crystal  case  method  average Pt 4f7/2 binding energy (core-hole method) [eV]  largest Pt 4f7/2 core-level shift between any two sites [eV]
insizwaite (PtBi2)  element: Pt  r2SCAN, with a core hole  71.88  0.00